Simulation summary

| Crystal | Space group | System | Functional | Remark | Result |
|---|---|---|---|---|---|
| CaRhAsF | P4/nmm, no. 129 | neutral Ca vacancy (VCa), 32-atom cell | r2SCAN+SOC | - | density of states within about 0.4 eV of the Fermi level 0.332 states/eV per atom |
| GeSi15 | Pmm2 | neutral Si interstitial, 32-atom cell, Si-rich | DFT-LDA | doubtful: it includes the strain energy of another functional's geometry | formation energy 3.22 eV |
| Pt3Ni7 | Pmm2 | (110) surface, 8.4 Å film | HISS | - | calculated band gap 0.00 eV |
| SrAgCu(100) | I-4m2, no. 119 | 8.5 Å film | HSE06 hybrid DFT | doubtful: it includes the strain energy of another functional's geometry | surface energy 0.70 J/m² |
| BaOsCoO6 | P312, no. 149 | - | r2SCAN+rVV10 | doubtful: it includes the strain energy of another functional's geometry | formation energy -1.73 eV per atom |
| Rb2SiF6(110) | Fm-3m, no. 225 | 11.9 Å film | DFT (PBEsol) | - | surface energy 0.18 J/m² |
| Ir2Pd3 | R-3m, no. 166 | - | r2SCAN meta-GGA | - | volume 14.6 Å³ per atom |
| Ba2PbSrO4 | Cmmm, no. 65 | - | r2SCAN+rVV10 | - | calculated band gap 2.84 eV |